Computed values

## B2 C8 Hg1 N8 [P3̄m1]
rVV10 results
bulk modulus K: 18 GPa

## Ca2 Mn1 O6 Sb1 [C2/m], Mn_{Ca}⁰ defect, periodic cell with 40 atoms
r²SCAN+rVV10 results
remark: not the ground state
net μ_spin per cell: 21 μ_B
maximum local spin moment: 4.360 μ_B